r²SCAN-D4/SMD//B3LYP-D4 run on breaking of the silicon–silicon bond in SiH(GeH3)2-SiH3 (a molecular model of SiGe) by the F⁻ ion in water, 3 further explicit waters, etchant at 1 mol/L, associative path (remark: this method missed its lab check; the change with temperature is unreliable) finished: lg(k/s⁻¹) per bond from Eyring theory at 80 °C and c(etchant) = 1 mol/L = -5.4
ωB97M-V/C-PCM//B3LYP-D4 run on aqueous cleavage of the Hf-O bond of Hf(OH)3-OTi(OH)3 (a cluster model of doped or mixed HfO2) by HCl, 3 further explicit waters, etchant at 1 mol/L, its parts already together, a path on which the metal first binds the new group (remark: this method missed its lab check; the change with temperature is unreliable; the metal has fewer neighbors than in many solids, so may react far more easily than its film; the metal may hold too few waters; ωB97M-V's barriers on metals are below measured ones; forms with a further bridge, which can be much lower, were left out) finished: log10 of the pseudo-first-order Eyring rate constant per bond in s⁻¹ at 80 °C and 1 mol/L preassociated etchant = -1.3